Compound	System	Functional	Remark	²⁹Si isotropic hyperfine coupling constant [MHz]	Anisotropic ²⁹Si hyperfine constant b (A∥ = a + 2b) [MHz]
4H-silicon carbide	defect pair of a C interstitial and a Ti atom occupying a Si lattice site, 4H polytype, charge -1, spin 1/2, on the quasi-cubic site of Si, about Cs symmetry, nucleus: Si with 4 C at 1.71 to 1.87 Å, 1.71 Å from the atom with the most spin	r2SCAN on HSE06 geometries	the isotropic part lacks core polarization	26.7	0.93
diamond cubic silicon	defect pair of a H interstitial defect and a substitutional Ag atom, charge 0, spin 1, about C3v symmetry, nucleus: Si with 4 Si at 2.34 to 2.36 Å, 3.71 Å from the atom with the most spin, mean of 9 alike	r2SCAN on HSE06 geometries	not fully relaxed; the isotropic part lacks core polarization	-10.8	-1.98